First-principles data

RPBE//rev-vdW-DF2 gives the reaction CH2CHCH2* + O* → CH2CCH2* + OH* on the Ir(211) surface (remark: not checked against measurements) an energy of reaction with all species adsorbed separately of 0.51 eV. rev-vdW-DF2 gives the reaction CH2CNHCH2* → CH2CNHCH* + H* on Ru(0001) (remark: not checked against measurements) an energy of reaction with all species adsorbed separately of -0.12 eV. r2SCAN+rVV10 gives the reaction Hf(NMe2)4 → C8H23HfN4* + H* (by C-H scission; Hf(NMe2)4 = tetrakis(dimethylamido)hafnium) at a full inhibitor layer of iodoethane (bound by EtI → C2H5* + I*; 2.7 per nm²), less one molecule per cell, on clean Cu(111) (1.48 nm² supercell) (remark: not checked against measurements) a reaction energy before product desorption, relative to the separated reactants of -0.59 eV. ωB97M-V//r2SCAN+rVV10 gives the reaction MoOF4 → MoOF3* + F* (opening one of the surface's Si-O bonds) on methylated a-SiO2 slab modeling SiOCH, bearing 2.8 Si-CH3 groups and 1.4 OH groups per nm² (1.45 nm² supercell) (remark: not checked against measurements; one patch of a glass that a learned potential made; the slab may have a lower form) a reaction energy before product desorption, relative to the separated reactants of -0.10 eV. rev-vdW-DF2//r2SCAN+rVV10 predicts that the reaction MoO2Cl2 → MoO2Cl* + Cl* at a full inhibitor layer of butanethiol (bound by BuSH → C4H9S* + ½ H2; 5.4 per nm²) on clean Pt(111) (1.67 nm² supercell) (remark: not checked against measurements) has a reaction energy before product desorption, relative to the separated reactants of 0.99 eV. rev-vdW-DF2//r2SCAN+rVV10 predicts that the reaction Ru(C5H5)* + H2 → RuH* + CpH on TiN(111), with a full layer of O in the places of the next N, and H on one O in three, carrying the product of O-H* + RuCp2 → O-Ru(C5H5)* + CpH (0.93 nm² supercell) (remark: not checked against measurements) has an overall reaction energy, separated reactants to separated products of 3.06 eV and an annealed-surface reaction energy, separated reactants to separated products of 2.53 eV. optB88-vdW//rev-vdW-DF2 gives CHC(O)CHC(C)O* → CC(O)CHC(C)O* + H* on Rh(211) (remark: not checked against measurements) an energy of reaction with all species adsorbed separately of -0.49 eV. r2SCAN+rVV10//rev-vdW-DF2 predicts that CH3OH* → CH2OH* + H* on Ni/Si-terminated NiSi(111) (remark: not checked against measurements) has an energy of reaction with all species adsorbed separately of -0.48 eV. HSE06-D3(BJ)//r2SCAN+rVV10 predicts that the reaction O-H* + Hf(MeCp)2Me(OMe) → O-Hf(MeCp)2(OMe)* + CH4 (Hf(MeCp)2Me(OMe) = methoxo(methyl)bis(methylcyclopentadienyl)hafnium) at a full inhibitor layer of (dimethylamino)trimethylsilane (bound by SiMe3(NMe2) + H* → SiC3H9* + C2H7N; 2.5 per nm²) on amorphous HfO2 surface with an OH density of 6.7 nm⁻² (1.19 nm² supercell) (remark: not checked against measurements; a surface atom is drawn up, over an unknown barrier; one patch of a glass that a learned potential made) has a reaction energy before product desorption, relative to the separated reactants of -0.32 eV and an overall reaction energy, separated reactants to separated products of -0.51 eV. optB88-vdW//r2SCAN+rVV10 predicts that the reaction N-H* + MoCl5 → N-MoCl4* + HCl at a full inhibitor layer of 1,2-ethanedithiol (bound by ethanedithiol + NH2* → C2H5S2* + NH3; 3.4 per nm²), less one molecule per cell, on a-Si3N4 with 4.3 NH2/nm² and 4.3 NH/nm² (1.16 nm² supercell) (remark: not checked against measurements; its edge-sharing tetrahedra may be unusually reactive; one patch of a glass that a learned potential made; the reference layer relaxed to a lower form; the separated products may be too high; the slab has a lower form) has an overall reaction energy, separated reactants to separated products of -0.05 eV. optB88-vdW//rev-vdW-DF2 gives the reaction Ni(CH2CHCH2)(Cp)* + H* → Ni(Cp)* + CH3CHCH2* on Ni-terminated δ-Ni2Si(100) (axes b < a < c) (remark: this method puts whole depositions too far uphill) an energy of reaction with all species adsorbed separately of -0.79 eV. RPBE//rev-vdW-DF2 gives the Al(C2H5)2* + TaI5* → Al(C2H5)2I* + TaI4* step on the (110) surface of Al3Ta with Al termination (remark: this method puts whole depositions too far uphill) an energy of reaction with all species adsorbed separately of -1.42 eV. RPBE//r2SCAN+rVV10 predicts that the reaction Br* + H* → HBr(g) (recombinative desorption) at the two atoms of one dimer (Si-Br and Ge-H) on otherwise bare Si(001)-(2×1) (2.36 nm² surface cell) (remark: not checked against measurements) has a reaction energy to the separated products of 1.87 eV. r2SCAN+rVV10//rev-vdW-DF2 gives the reaction cyclo[CH2CHCHCHCHCH]* → C6H6* + H* on Si-terminated TiSi(210) (axes b < c < a) (remark: not checked against measurements) an energy of reaction with all species adsorbed separately of -0.50 eV. rev-vdW-DF2 gives the reaction N2H4* → NH2NH* + H* on Mo(110) precovered with 7.1 NH per nm² (1.12 nm² cell) (remark: not checked against measurements; the layer rearranges into a lower form than its reference; the layer has a lower arrangement that the search missed; the search may have missed a lower arrangement of the layer) an energy of reaction with all species adsorbed separately of -1.16 eV. rev-vdW-DF2 gives SiCl2CH3* → CH3* + SiCl2* on Si-terminated RhSi(011) (MnP-type, b < a < c) (remark: not checked against measurements) an energy of reaction with all species adsorbed separately of -0.48 eV. RPBE//r2SCAN+rVV10 predicts that the reaction As (second layer) + Si (top layer) → As (top layer) + Si (second layer) (direct exchange between the top two layers; the two bonded atoms swap places directly, with no adatom or vacancy to help) on clean Si(001)-(2×1) surface (2.36 nm² surface cell) (remark: not checked against measurements; a bare dimer is flat rather than buckled in some state) has an energy of reaction of -0.87 eV. r2SCAN+rVV10//rev-vdW-DF2 gives CH3OH* dissociation to CH2OH* + H* on the (110) face of the γ phase of TiAl, Al-terminated (remark: not checked against measurements; the slab's lower magnetic state isn't used) an energy of reaction with all species adsorbed separately of 0.06 eV. HSE06-D3(BJ)//r2SCAN+rVV10 predicts that the reaction [C8H17S]* + MoO2Cl2 → Cl* + [C8H17S]MoO2Cl at a full inhibitor layer of 1-octanethiol (bound by OctSH + OH* → C8H17S* + H2O; 4.5 per nm²) on amorphous Al2O3 with 7.2 OH per nm² (1.11 nm² cell) (remark: not checked against measurements; one patch of a glass that a learned potential made; the slab has a lower form) has a reaction energy before product desorption, relative to the separated reactants of -1.14 eV and an overall reaction energy, separated reactants to separated products of 0.17 eV. r2SCAN+rVV10//rev-vdW-DF2 predicts that the ligand dissociation step Al[MeC(NiPr)2](C2H5)2* → Al(C2H5)2* + MeC(NiPr)2* on the Al/Co-terminated (110) facet of CoAl (iPr-amd: N,N'-diisopropylacetamidinate) (remark: this method puts whole depositions too far uphill; the slab's lower magnetic state isn't used) has an energy of reaction with all species adsorbed separately of -0.67 eV. RPBE//rev-vdW-DF2 predicts that the surface reaction NH3(ads) + I(ads) → NH2(ads) + HI(ads) on N-terminated ε-TaN(10-11) (remark: not checked against measurements) has an energy of reaction with all species adsorbed separately of 1.41 eV. rev-vdW-DF2 predicts that the surface reaction NO(ads) → N(ads) + O(ads) on Al-terminated θ-CuAl2(001) (remark: not checked against measurements) has an energy of reaction with all species adsorbed separately of -3.63 eV. RPBE//rev-vdW-DF2 predicts that the surface reaction H2(ads) + F(ads) → HF(ads) + H(ads) on Si-terminated IrSi(011) (b < a < c setting) (remark: not checked against measurements) has an energy of reaction with all species adsorbed separately of 1.04 eV. rev-vdW-DF2//r2SCAN+rVV10 gives the reaction H* + H* → H2(g) (recombinative desorption) at two neighbouring top atoms (Si-H and Si-H) on 4H-SiC (0001) surface with all dangling bonds capped by H (0.98 nm² surface cell) (remark: not checked against measurements) a reaction energy to the separated products of 3.13 eV.